* HfO2 (amorphous, 6.7 surface OH per nm²), Hf atom (in Cl3Hf; bonded to 3 Cl, and to 2 O of the surface) of the adsorbed product of the step O-H* + HfCl4 → O-HfCl3* + HCl, adsorption density 0.84 nm⁻²: PBEsol ΔSCF on r2SCAN+rVV10 geometries (remark: not checked against measurements; one small patch, and a learned potential made the glass; the product may have lower forms; less sure for a transition metal in a compound) core-level Hf 4f7/2 binding-energy shift (relative to Hf bonded to 4 Cl in gaseous HfCl4) -3.06 eV